Calculated properties

* RuSb (ruthenium antimonide) [Pnma, orthorhombic]: GGA-PBEsol (remark: not checked against measurements) specific Sharvin conductance, (001) plane 0.579 ×10¹⁵ S/m², specific Sharvin conductance, (100) plane 0.527 ×10¹⁵ S/m², specific Sharvin conductance, (010) plane 0.745 ×10¹⁵ S/m², specific Sharvin conductance, (110) plane 0.715 ×10¹⁵ S/m², specific Sharvin conductance, (101) plane 0.524 ×10¹⁵ S/m², specific Sharvin conductance, (011) plane 0.745 ×10¹⁵ S/m²
* MoCoB (molybdenum cobalt boride) [Pnma, orthorhombic], r2SCAN structure, axes b < a < c: r²SCAN specific Sharvin conductance, (111) plane 0.238 ×10¹⁵ S/m²